Computed values

HSE06 on r²SCAN geometries predicts that N interstitial at the 90° Shockley partial dislocation in Ge (Fd-3m) (Burgers vector 1/6⟨112⟩, line along ⟨110⟩, glide plane (111), core structure: glide set, with the double-period reconstruction, one defect per 16.1 Å of line) (remark: the same calculation in r2SCAN missed its lab check in Si; the core shifts or is rebuilt, so it depends on the defects' spacing; an electronic state is unsure) has a dislocation binding energy of the defect with charge -1, positive if attractive of 1.99 eV.